Calculated properties

formula, space group, system, theory, E_vac − E_CBM [eV]
(010) GaAl4P4As surface, Imm2, 9.7 Å film, DFT-PBEsol, 4.64